Formula  Case  Theory  Remark  Result
a-Si₃N₄ with 4.3 NH₂/nm² and 4.3 NH/nm²  reaction [C2H3O2]* + Mo(NMe2)4 → NMe2* + [C2H3O2]Mo(NMe2)3 (Mo(NMe2)4 = tetrakis(dimethylamido)molybdenum) at a full inhibitor layer of acetic acid (bound by AcOH + NH2* → C2H3O2* + NH3; 4.3 per nm²), 1.16 nm² periodic slab, gas held at 10 Pa  transition-state theory on rev-vdW-DF2//r2SCAN+rVV10  not checked against measurements; its edge-sharing tetrahedra may be unusually reactive; one patch of a glass that a learned potential made; the slab has a lower form; with estimated vibrations  base-10 logarithm of the unimolecular rate constant from the adsorbed state in s⁻¹ at 250 °C -10.5
clean Mo(110) surface  reaction [C4H7O]* + Hf(NMe2)4 → NMe2* + [C4H7O]Hf(NMe2)3* (Hf(NMe2)4 = tetrakis(dimethylamido)hafnium) at a full inhibitor layer of butanal (bound by butanal → C4H7O* + ½ H2; 5.9 per nm²), less one molecule per cell,, 1.54 nm² periodic slab, gas held at 10 Pa  transition-state theory on rev-vdW-DF2//r2SCAN+rVV10  not checked against measurements; from a constrained structure, not a true saddle; with estimated vibrations  base-10 logarithm of the unimolecular rate constant from the adsorbed state in s⁻¹ at 250 °C -30.8
amorphous HfO2 with 6.7 OH per nm²  reaction O-H* + Hf(MeCp)2Me(OMe) → O-Hf(MeCp)2Me* + MeOH (Hf(MeCp)2Me(OMe) = methoxo(methyl)bis(methylcyclopentadienyl)hafnium) at a full inhibitor layer of acetylacetone (enol) (bound by Hacac + OH* → C5H7O2* + H2O; 3.3 per nm²), less one molecule per cell,, 1.19 nm² cell, gas at 10 Pa  transition-state theory on HSE06-D3(BJ)//r2SCAN+rVV10  not checked against measurements; a spectator ligand has slipped on or left its metal; one patch of a glass that a learned potential made; with estimated vibrations  base-10 logarithm of the unimolecular rate constant from the adsorbed state in s⁻¹ at 250 °C -11.4
clean W(110) surface  reaction Hf(MeCp)2Me(OMe) → C14H19HfO* + H* (by C-H scission; Hf(MeCp)2Me(OMe) = methoxo(methyl)bis(methylcyclopentadienyl)hafnium) at a full inhibitor layer of butylphosphonic acid (bound by BuPO3H2 → PC4H10O3* + ½ H2; 5.4 per nm²), 1.48 nm² periodic slab, gas held at 10 Pa  transition-state theory on optB88-vdW//r2SCAN+rVV10  not checked against measurements; from a constrained structure, not a true saddle; the inhibitors move aside, over an unknown barrier; with estimated vibrations  base-10 logarithm of the unimolecular rate constant from the adsorbed state in s⁻¹ at 250 °C -69.1
amorphous Al2O3 with 7.2 OH per nm²  reaction O-[C4H12NSi]* + MoOCl4 → O-MoOCl3* + [C4H12NSi]Cl at a full inhibitor layer of bis(dimethylamino)dimethylsilane (bound by SiMe2(NMe2)2 + H* → SiC4H12N* + C2H7N; 1.8 per nm²), less one molecule per cell,, 1.11 nm² cell, gas at 10 Pa  transition-state theory on HSE06-D3(BJ)//r2SCAN+rVV10  not checked against measurements; an unconfirmed saddle; one patch of a glass that a learned potential made; other bonds change too; the slab has a lower form; with estimated vibrations  base-10 logarithm of the unimolecular rate constant from the adsorbed state in s⁻¹ at 400 °C 7.2
amorphous SiO2 with 4.1 OH per nm²  reaction O-H* + Mo(cht)(CO)3 → O-Mo(CO)3(cht·H)* (Mo(cht)(CO)3 = tricarbonyl(cycloheptatriene)molybdenum) at a full inhibitor layer of butylphosphonic acid (bound by BuPO3H2 + OH* → PC4H10O3* + H2O; 3.4 per nm²), less one molecule per cell,, 1.45 nm² cell, gas at 10 Pa  transition-state theory on HSE06-D3(BJ)//r2SCAN+rVV10  not checked against measurements; one patch of a glass that a learned potential made; the slab has a lower form; with estimated vibrations  base-10 logarithm of the unimolecular rate constant from the adsorbed state in s⁻¹ at 250 °C 0.5
bare Ru(0001)  reaction Ru(EtCp)2 → C14H17Ru* + H* (by C-H scission; Ru(EtCp)2 = bis(ethylcyclopentadienyl)ruthenium) at a full inhibitor layer of hexafluoroacetylacetone (enol) (bound by Hhfac → C5HO2F6* + ½ H2; 2.5 per nm²), less one molecule per cell,, 1.57 nm² cell, gas at 10 Pa  transition-state theory on optB88-vdW//r2SCAN+rVV10  not checked against measurements; with estimated vibrations  base-10 logarithm of the unimolecular rate constant from the adsorbed state in s⁻¹ at 250 °C 10.7; log10 of the backward rate constant (s⁻¹) at 250 °C 10.2; log10 of the probability of reaction per gas-surface collision at 250 °C 0.0
Si(100)-(2×1), with one H on each dimer atom  reaction Mo(MeCp)(CO)2(NO) → Mo(CO)2(NO)* + MeCp* (opening one of the surface's Si-Si bonds; Mo(MeCp)(CO)2(NO) = dicarbonyl(methylcyclopentadienyl)(nitrosyl)molybdenum), 1.18 nm² cell, gas at 10 Pa  transition-state theory on ωB97M-V//r2SCAN+rVV10  r2SCAN+rVV10 missed its lab check on sticking probabilities; a lower path may exist; with estimated vibrations  base-10 logarithm of the unimolecular rate constant from the adsorbed state in s⁻¹ at 250 °C -17.8
clean (100)-oriented TiN surface  reaction [C6H5N]H* + Ru(EtCp)(dmpd) → [C6H5N]Ru(EtCp)* + Hdmpd (Ru(EtCp)(dmpd) = (2,4-dimethylpentadienyl)(ethylcyclopentadienyl)ruthenium) at a full inhibitor layer of aniline (bound by aniline → C6H6N* + ½ H2; 4.5 per nm²), less one molecule per cell,, 1.78 nm² periodic slab, gas held at 10 Pa  transition-state theory on rev-vdW-DF2//r2SCAN+rVV10  not checked against measurements; from a constrained structure, not a true saddle; its electronic state is in doubt; with estimated vibrations  base-10 logarithm of the unimolecular rate constant from the adsorbed state in s⁻¹ at 250 °C -32.8
clean Cu(111) surface  reaction [C4H9S]* + Si2Cl6 → Cl* + [C4H9S]Si(SiCl3)Cl2 at a full inhibitor layer of butanethiol (bound by BuSH → C4H9S* + ½ H2; 6.1 per nm²), 1.48 nm² periodic slab, gas held at 10 Pa  transition-state theory on rev-vdW-DF2//r2SCAN+rVV10  not checked against measurements; a surface atom is drawn up, over an unknown barrier; an inhibitor lifts off the surface, over an unknown barrier; from a constrained structure, not a true saddle; with estimated vibrations  base-10 logarithm of the unimolecular rate constant from the adsorbed state in s⁻¹ at 400 °C -8.9
amorphous Si₂N₂O surface terminated with 1.7 NH₂, 3.4 OH and 3.4 NH groups per nm²  reaction O-H* + PH2(tBu) → O-PH(tBu)* + H2 (PH2(tBu) = (tert-butyl)phosphine), 1.18 nm² periodic slab, gas held at 10 Pa  transition-state theory on optB88-vdW//r2SCAN+rVV10  r2SCAN+rVV10 missed its lab check on sticking probabilities; its edge-sharing tetrahedra may be unusually reactive; one patch of a glass that a learned potential made; the slab has a lower form; with estimated vibrations  base-10 logarithm of the unimolecular rate constant from the adsorbed state in s⁻¹ at 250 °C -11.4
bare Co(0001)  reaction [C4H9S]* + Ru(EtCp)2 → EtCp* + [C4H9S]Ru(EtCp) (Ru(EtCp)2 = bis(ethylcyclopentadienyl)ruthenium) at a full inhibitor layer of butanethiol (bound by BuSH → C4H9S* + ½ H2; 6.1 per nm²), 1.47 nm² cell, gas at 10 Pa  transition-state theory on optB88-vdW//r2SCAN+rVV10  not checked against measurements; a structure isn't fully relaxed; a surface atom is drawn up, over an unknown barrier; an inhibitor lifts off the surface, over an unknown barrier; from a constrained structure, not a true saddle; with estimated vibrations  base-10 logarithm of the unimolecular rate constant from the adsorbed state in s⁻¹ at 250 °C -52.0
amorphous TiO2 with 4.1 OH per nm²  reaction Ru(tmm)(CO)3 → Ru(tmm)(CO)2* + CO (Ru(tmm)(CO)3 = tricarbonyl(trimethylenemethane)ruthenium) at a full inhibitor layer of bis(dimethylamino)dimethylsilane (bound by SiMe2(NMe2)2 + H* → SiC4H12N* + C2H7N; 2.0 per nm²), less one molecule per cell,, 1.46 nm² cell, gas at 10 Pa  transition-state theory on ωB97M-V//r2SCAN+rVV10  not checked against measurements; one patch of a glass that a learned potential made; with estimated vibrations  base-10 logarithm of the unimolecular rate constant from the adsorbed state in s⁻¹ at 250 °C -3.1
amorphous MoO3 with 4.1 OH per nm² (a model of molybdenum's native oxide)  reaction C3H9Si* + H2 → C3H10Si + H* at a full inhibitor layer of (dimethylamino)trimethylsilane (bound by SiMe3(NMe2) + H* → SiC3H9* + C2H7N; 2.7 per nm²), 1.46 nm² cell, gas at 10 Pa  transition-state theory on HSE06-D3(BJ)//r2SCAN+rVV10  r2SCAN+rVV10 missed its lab check on layers' densities and losses; one patch of a glass that a learned potential made; with estimated vibrations  base-10 logarithm of the unimolecular rate constant from the adsorbed state in s⁻¹ at 250 °C -11.3